First-principles data

## V2LiNaO6 [C2/c]
MACE-MPA-0 (machine-learned potential) results
remark: doubtful: the cell and its end members may not have kept one structure
formation energy referenced to the C2/c phases of NaVO3 and LiVO3: 0.668 meV/atom